Simulation summary

| Crystal | System | Method | Remark | Computed E_gap (thin slab, incl. surface states, TS) [eV] |
|---|---|---|---|---|
| diamond(111), with one H on each top C atom | etch step (*C)3CH + HCl(g) → (*C)3CCl + H2(g) (HCl replacing H), 0.88 nm² cell | HSE06-D3(BJ)//r2SCAN+rVV10 | its k-points omit Γ, so the gap may be too wide; the saddle may be that of another motion | 1.35 |